Computed values

Hg3Te2S in P3m1 by r2SCAN+rVV10 → volume 31.6 Å^3/atom
Na2S4O6·2H2O in C2 by r2SCAN → net spin moment 0.00 μB/atom
CdAg2SiSe4 in I-42m by r2SCAN+rVV10 → volume 25.3 Å^3/atom
Sc3Al5O12 in Ia-3d by r2SCAN → volume 9.9 Å^3/atom
In2CuPS2 in I-4m2 by r2SCAN → K_0 71 GPa
InGa2AlO6 in P-1 by r2SCAN → K_0 167 GPa
(10-12)-oriented Ti2Zr surface in P6/mmm by r2SCAN → E_vac − E_F 3.66 eV
AgSb2Te4 in R-3m by r2SCAN+rVV10 → net spin moment 0.00 μB/atom
BeMgSi2P4 in I-4 by AFQMC on the volume (with the RPA's size correction) → B_AFQMC 91.7 GPa, AFQMC equilibrium volume 18.62 Å^3/atom, AFQMC volume correction -0.7 %
SnZr3O8 in P1 by r2SCAN → volume 11.9 Å^3/atom
SiSe in Cmc2_1 by r2SCAN, for its lowest face → specific surface energy 0.04 J m-2, surface ionization energy 4.92 eV
(210)-oriented C15 V2Ta surface by r2SCAN → E_vac − E_F 3.78 eV